First-principles data

With BEEF-vdW, we obtain for CdTl4P4Se in R3m a formation energy of 0.10 eV/atom.
With TM, we obtain for NbTiSi2As2 in P4mm, No. 99 a formation energy of -0.77 eV/atom.
Calculations on MoZrSi2C4 in P3m1, No. 156 (P3m1 ordered phase, 10% dissimilar pairs) with mBEEF (remark: doubtful: it includes the strain energy of another functional's geometry) yield a formation energy of 0.05 eV/atom.
With RPA@r2SCAN, we obtain for RuZrTi2N4 in P-6m2, No. 187 a formation energy of -0.85 eV/atom.
Calculations on FePTe in P21/c, No. 14 with revTPSS (remark: doubtful: it includes the strain energy of another functional's geometry) yield a formation energy of -0.38 eV/atom.
With r2SCAN+SOC, we obtain for In8La2SrBa5 in I4/mmm, No. 139 (remark: doubtful: it includes the strain energy of another functional's geometry) a formation energy of -0.56 eV/atom.
With r²SCAN, we obtain for Al3PdCo2Zr3 in P-62m, No. 189 a formation energy of -0.63 eV/atom.
With GGA-PBEsol, we obtain for MgSr in Pm-3m a formation energy of -0.06 eV/atom.
With DFT-LDA, we obtain for SnPbSeTe in Amm2, No. 38 (remark: doubtful: it includes the strain energy of another functional's geometry) a formation energy of -0.34 eV/atom.
With SCAN, we obtain for Fe7Ge in I4/mmm (remark: doubtful: it includes the strain energy of another functional's geometry) a formation energy of -0.04 eV/atom.
With r²SCAN, we obtain for CoHf2Ge in P21/m, No. 11 a formation energy of -0.56 eV/atom.
With r²SCAN, we obtain for SnCo4Ti8Sb3 in Cm, No. 8 a formation energy of -0.35 eV/atom.
With r²SCAN, we obtain for In2CdGeP4 in I-42m, No. 121 a formation energy of -0.26 eV/atom.
With r²SCAN, we obtain for InAg4Au in Cmmm, No. 65 a formation energy of -0.08 eV/atom.
Calculations on Cr2Ta5 in R-3m, No. 166 with PET-OMat-S (machine-learned potential) yield a formation energy of 0.03 eV/atom.
Calculations on a sheet of GeBiSbSe4 with r²SCAN yield a formation energy of -0.26 eV/atom.
With DFT-LDA, we obtain for CuAgWNb in Pmm2, No. 25 a formation energy of 0.39 eV/atom.
With PET-MAD-S 1.6+D3(BJ) (machine-learned potential), we obtain for ordered GaI0.5Br0.5 in C2/m, No. 12 a formation energy of -0.64 eV/atom.
Calculations on TiY4N5 in I4/m, No. 87 with r²SCAN yield a formation energy of -1.91 eV/atom.
Calculations on hexagonal CsNiF3 in P63/mmc (spins ferromagnetic) with HSE (remark: doubtful: it includes the strain energy of another functional's geometry) yield a formation energy of -2.67 eV/atom.
With r²SCAN, we obtain for Sr2IrRhZn4 in Amm2 a formation energy of -0.38 eV/atom.
Calculations on Ba2Li6In in P-3m1 with r²SCAN yield a formation energy of -0.13 eV/atom.
With GGA-PBEsol, we obtain for YLuO4 in Cm, No. 8 a formation energy of -3.07 eV/atom.
Calculations on Fe2Rh5Pd in I4/mmm with MACE-MPA-0 (machine-learned potential) yield a formation energy of -0.03 eV/atom.
Calculations on Y2CoMnCSi2 in Cm with GGA-PBEsol yield a formation energy of -0.77 eV/atom.
Calculations on CuSi in Immm, No. 71 with HSE (remark: doubtful: it includes the strain energy of another functional's geometry) yield a formation energy of 0.10 eV/atom.
With GGA-PBEsol, we obtain for Ga2NiIr3 in P-3m1, No. 164 a formation energy of -0.26 eV/atom.
With DFT-LDA, we obtain for Al3In3P2Bi3Sb in Pmm2, No. 25 (remark: doubtful: it includes the strain energy of another functional's geometry) a formation energy of -0.06 eV/atom.
With GGA-PBEsol, we obtain for CrIrTlO6 in P312, No. 149 (remark: doubtful) a formation energy of -1.13 eV/atom.
With DFT-LDA, we obtain for Ga2Te3 in Fmm2, No. 42 (remark: doubtful: it includes the strain energy of another functional's geometry) a formation energy of -0.14 eV/atom. As measured, Ga2Te3 (α, F-43m) has a formation enthalpy of -239 kJ/mol.
With GGA-PBEsol, we obtain for SbAlF6 in R-3, No. 148 a formation energy of -2.87 eV/atom.
With r²SCAN, we obtain for Lu2MgO4 in Cmce, No. 64 a formation energy of -3.46 eV/atom.